DFT results

## m-ZrO2, W incorporated on the Zr sublattice
HSE06 results
minimum W–O interatomic distance in charge state +2: 1.85 Å
W dopant offset from the lattice site at q = +2: 0.03 Å
minimum W–O interatomic distance in charge state +1: 1.91 Å
W dopant offset from the lattice site at q = +1: 0.04 Å
minimum W–O interatomic distance in charge state 0: 2.02 Å
W dopant offset from the lattice site at q = 0: 0.05 Å